DFT results

## MgScPt in Pnma, neutral Sc-on-Mg antisite, 24-atom cell, from the pure elements
rev-vdW-DF2 results
remark: doubtful: it includes the strain energy of another functional's geometry
ΔE_f: -0.17 eV

## Sc3GaAl4N8 in Cm, Sr substituting for Sc (site 1 of 3), 1 in 6
HISS results
calculated max. energy gap near E_F: 2.319 eV
calculated E_gap (HOMO-LUMO): 2.319 eV
total magnetic moment per cell: 1 Bohr magnetons
maximum site-projected spin moment: 0.639 Bohr magnetons

## SrPtCuGa2 in Cmme, aluminum incorporated on the gallium sublattice (5-fold site), sublattice concentration 1/12
DFT-PBEsol results
energy of substitution: 0.15 eV

## LaZnSi in I-4m2
DFT-PBEsol results
ΔE_f: -0.65 eV atom⁻¹

## ZrTiN in Pmmn, hafnium incorporated on the zirconium sublattice, 12.5% Hf substitution
DFT-r2SCAN results
a-axis lattice constant: 3.184 angstrom
lattice parameter b: 4.107 angstrom
length of lattice vector c: 6.611 angstrom
mean distance between the dopant and its 2 nearest neighbours: 2.210 angstrom
volume change per atom: -0.334 %

## CaZrTi2O7 in C2, nitrogen incorporated on the oxygen sublattice (site 3 of 4), sublattice concentration 1/21
r2SCAN+D3(BJ)-ATM results
total magnetic moment per cell: 1 Bohr magnetons
maximum site-projected spin moment: 0.665 Bohr magnetons

## ordered Ga2Se1.5Te1.5 in Cm, neutral gallium-on-tellurium antisite (site 2 of 3), 30 atoms per supercell
DFT-HSE06 results
remark: doubtful: a missing or small moment may come from starting with too little spin, or none
total magnetic moment per cell: 0.000 Bohr magnetons
maximum site-projected spin moment: 0.000 Bohr magnetons

## K2NaSbO4 in I-4, (100) surface plane, 15.3 Å thick film
DFT-r2SCAN results
ionisation energy: 6.32 eV